Simulation summary

- ZnEuIO₆ (P312): r²SCAN 5d-projected electron count per Eu site in the occupied bands 1.1, centroid of the occupied Eu 5d PDOS (E_VBM = 0) -3.42 eV, 4f-projected electron count per Eu site in the occupied bands 6.2, centroid of the occupied Eu 4f PDOS (E_VBM = 0) -1.11 eV, 3d-projected electron count per Zn site in the occupied bands 9.9, centroid of the occupied Zn 3d PDOS (E_VBM = 0) -4.13 eV
- GaZn₂AsO₆ (C2/c): r²SCAN 3d-projected electron count per Zn site in the occupied bands 9.9, centroid of the occupied Zn 3d PDOS (E_VBM = 0) -4.07 eV, 4s-projected electron count per Ga site in the occupied bands 0.5, centroid of the occupied Ga 4s PDOS (E_VBM = 0) -5.91 eV, 4p-projected electron count per Ga site in the occupied bands 0.7, centroid of the occupied Ga 4p PDOS (E_VBM = 0) -3.96 eV
- SnTl₃Rb₃O₈ (R3̄m): r²SCAN 4p-projected electron count per Rb site in the occupied bands 5.9, centroid of the occupied Rb 4p PDOS (E_VBM = 0) -9.80 eV, 6s-projected electron count per Tl site in the occupied bands 0.8, centroid of the occupied Tl 6s PDOS (E_VBM = 0) -4.88 eV, 6p-projected electron count per Tl site in the occupied bands 0.7, centroid of the occupied Tl 6p PDOS (E_VBM = 0) -2.49 eV
- Al₂Ga₇Mg₂ (P1̄): r²SCAN 4s-projected electron count per Ga site in the occupied bands 1.2, centre of gravity of the occupied Ga 4s states with respect to the Fermi energy -6.12 eV, 4p-projected electron count per Ga site in the occupied bands 2.2, centre of gravity of the occupied Ga 4p states with respect to the Fermi energy -3.68 eV, 3p-projected electron count per Al site in the occupied bands 2.0, centre of gravity of the occupied Al 3p states with respect to the Fermi energy -4.44 eV
- CoFe₂MnP₂ (Pmc2₁): r²SCAN 3p-projected electron count per P site in the occupied bands 3.8, centre of gravity of the occupied P 3p states with respect to the Fermi energy -5.68 eV
- ZrKCs₂Cl₆ (Fm3̄m): r2SCAN+rVV10 5p-projected electron count per Cs site in the occupied bands 6.0, centroid of the occupied Cs 5p PDOS (E_VBM = 0) -10.14 eV, 3p-projected electron count per K site in the occupied bands 5.8, centroid of the occupied K 3p PDOS (E_VBM = 0) -14.92 eV, 4d-projected electron count per Zr site in the occupied bands 2.3, centroid of the occupied Zr 4d PDOS (E_VBM = 0) -4.11 eV
- Al₃Ca₂ (Fdd2): r²SCAN 3p-projected electron count per Al site in the occupied bands 2.7, centre of gravity of the occupied Al 3p states with respect to the Fermi energy -2.30 eV
- CrMo₄V₈ (C2/m): r²SCAN 3d-projected electron count per V site in the occupied bands 3.9, centre of gravity of the occupied V 3d states with respect to the Fermi energy -1.49 eV, 4d-projected electron count per Mo site in the occupied bands 5.4, centre of gravity of the occupied Mo 4d states with respect to the Fermi energy -2.27 eV, 3d-projected electron count per Cr site in the occupied bands 5.2, centre of gravity of the occupied Cr 3d states with respect to the Fermi energy -1.61 eV
- Fe₄ErB (P6/mmm): r²SCAN 5d-projected electron count per Er site in the occupied bands 2.3, centre of gravity of the occupied Er 5d states with respect to the Fermi energy -2.62 eV, 3d-projected electron count per Fe site in the occupied bands 6.7, centre of gravity of the occupied Fe 3d states with respect to the Fermi energy -2.57 eV, 2p-projected electron count per B site in the occupied bands 2.8, centre of gravity of the occupied B 2p states with respect to the Fermi energy -3.92 eV
- C₂₄H₂₁F₂NO₃ (P1): r2SCAN+rVV10 2p-projected electron count per C site in the occupied bands 2.8, centroid of the occupied C 2p PDOS (E_VBM = 0) -4.95 eV, 1s-projected electron count per H site in the occupied bands 0.7, centroid of the occupied H 1s PDOS (E_VBM = 0) -5.80 eV, 2p-projected electron count per O site in the occupied bands 4.6, centroid of the occupied O 2p PDOS (E_VBM = 0) -4.10 eV
- EuGe2O5 (C2/c): r²SCAN 4p-projected electron count per Ge site in the occupied bands 1.0, centre of gravity of the occupied Ge 4p states with respect to the Fermi energy -8.35 eV, 2p-projected electron count per O site in the occupied bands 4.8, centre of gravity of the occupied O 2p states with respect to the Fermi energy -6.34 eV
- SnMgBaSb₂ (Cmc2₁): r2SCAN+rVV10 5p-projected electron count per Ba site in the occupied bands 6.0, centre of gravity of the occupied Ba 5p states with respect to the Fermi energy -14.26 eV, 5s-projected electron count per Sn site in the occupied bands 1.8, centre of gravity of the occupied Sn 5s states with respect to the Fermi energy -6.75 eV, 5p-projected electron count per Sn site in the occupied bands 2.3, 5s-projected electron count per Sb site in the occupied bands 1.8
- NiLa₂Ba (R3̄m): r²SCAN 5p-projected electron count per Ba site in the occupied bands 6.0, centre of gravity of the occupied Ba 5p states with respect to the Fermi energy -14.52 eV, 5d-projected electron count per La site in the occupied bands 2.3, centre of gravity of the occupied La 5d states with respect to the Fermi energy -1.60 eV, 4f-projected electron count per La site in the occupied bands 0.1, centre of gravity of the occupied La 4f states with respect to the Fermi energy -1.68 eV
- AlZn₃Ba₂ (Fmmm): r²SCAN 5p-projected electron count per Ba site in the occupied bands 6.0, centre of gravity of the occupied Ba 5p states with respect to the Fermi energy -13.90 eV, 3d-projected electron count per Zn site in the occupied bands 10, centre of gravity of the occupied Zn 3d states with respect to the Fermi energy -7.32 eV, 3p-projected electron count per Al site in the occupied bands 3.5, centre of gravity of the occupied Al 3p states with respect to the Fermi energy -1.43 eV
- Y4N2SeS2 (C2/m): r²SCAN 4d-projected electron count per Y site in the occupied bands 1.5, centroid of the occupied Y 4d PDOS (E_VBM = 0) -2.21 eV, 2p-projected electron count per N site in the occupied bands 4.1, centroid of the occupied N 2p PDOS (E_VBM = 0) -1.35 eV, 4p-projected electron count per Se site in the occupied bands 4.7, centroid of the occupied Se 4p PDOS (E_VBM = 0) -2.75 eV
- BiAu₁₀Sr (Pmmm): r²SCAN 5d-projected electron count per Au site in the occupied bands 9.8, centre of gravity of the occupied Au 5d states with respect to the Fermi energy -4.32 eV, 6s-projected electron count per Bi site in the occupied bands 2.0, centre of gravity of the occupied Bi 6s states with respect to the Fermi energy -10.94 eV, 6p-projected electron count per Bi site in the occupied bands 3.3, centre of gravity of the occupied Bi 6p states with respect to the Fermi energy -2.55 eV
- C₁₂H₁₅NO₅ (P2₁): r2SCAN+rVV10 2p-projected electron count per N site in the occupied bands 3.2, centroid of the occupied N 2p PDOS (E_VBM = 0) -5.94 eV
- Au₂Pd₃Sc (Cmmm): r²SCAN 3d-projected electron count per Sc site in the occupied bands 1.7, centre of gravity of the occupied Sc 3d states with respect to the Fermi energy -3.05 eV, 4d-projected electron count per Pd site in the occupied bands 9.4, centre of gravity of the occupied Pd 4d states with respect to the Fermi energy -2.73 eV, 5d-projected electron count per Au site in the occupied bands 9.7, centre of gravity of the occupied Au 5d states with respect to the Fermi energy -4.55 eV
- AgCrMo2O8 (P-3m1): r2SCAN+U 4d-projected electron count per Ag site in the occupied bands 9.9, centroid of the occupied Ag 4d PDOS (E_VBM = 0) -1.19 eV, 3d-projected electron count per Cr site in the occupied bands 4.0, centroid of the occupied Cr 3d PDOS (E_VBM = 0) -2.51 eV, 4d-projected electron count per Mo site in the occupied bands 3.4, centroid of the occupied Mo 4d PDOS (E_VBM = 0) -4.71 eV
- Ba4P (Fdd2): r2SCAN+rVV10 5p-projected electron count per Ba site in the occupied bands 6.0, centre of gravity of the occupied Ba 5p states with respect to the Fermi energy -14.55 eV, 3p-projected electron count per P site in the occupied bands 5.0, centre of gravity of the occupied P 3p states with respect to the Fermi energy -2.18 eV
- LuRbSe₂ (R3̄m): r2SCAN+rVV10 4p-projected electron count per Rb site in the occupied bands 6.0, centroid of the occupied Rb 4p PDOS (E_VBM = 0) -10.73 eV, 5d-projected electron count per Lu site in the occupied bands 1.8, 4f-projected electron count per Lu site in the occupied bands 14, centroid of the occupied Lu 4f PDOS (E_VBM = 0) -4.17 eV, 4p-projected electron count per Se site in the occupied bands 4.9
- C₈H₈Cl₂O₄S (P1̄): r2SCAN+rVV10 3p-projected electron count per S site in the occupied bands 4.0, centroid of the occupied S 3p PDOS (E_VBM = 0) -1.87 eV, 3p-projected electron count per Cl site in the occupied bands 5.1, centroid of the occupied Cl 3p PDOS (E_VBM = 0) -2.86 eV
- Nb₂TiBaO₈ (C2/m): r²SCAN 2p-projected electron count per O site in the occupied bands 4.9, centroid of the occupied O 2p PDOS (E_VBM = 0) -1.77 eV
- half-Heusler RhThSb: r2SCAN+rVV10 6d-projected electron count per Th site in the occupied bands 2.8, centroid of the occupied Th 6d PDOS (E_VBM = 0) -2.19 eV, 5f-projected electron count per Th site in the occupied bands 0.5, centroid of the occupied Th 5f PDOS (E_VBM = 0) -1.99 eV, 4d-projected electron count per Rh site in the occupied bands 8.3, centroid of the occupied Rh 4d PDOS (E_VBM = 0) -2.21 eV